Simulation summary

| formula | functional | remark | result |
|---|---|---|---|
| Pt(CH3)(CO) adsorbed on Pt(111) | rev-vdW-DF2 | - | net Bader charge on the adsorbate 0.01 e; work function change on adsorption (one adsorbate per 1.29 nm²) -0.32 eV; highest harmonic wavenumber of the adsorbate 3018 cm-1 |
| the reaction AlHF2* → AlHF* + F* on Al/Ni-terminated NiAl(110) | harmonic transition-state theory on rev-vdW-DF2 | this method missed its lab check on barriers | log10 of the forward rate constant in s⁻¹ (200 °C) 3.9; log10 of the forward rate constant in s⁻¹ (300 °C) 5.6; log10 of the forward rate constant in s⁻¹ (400 °C) 6.7; log10 of the backward rate constant in s⁻¹ (300 °C, per site at unit coverages) 12.1; log10 of the reaction probability per collision from the gas (300 °C) 0.0 |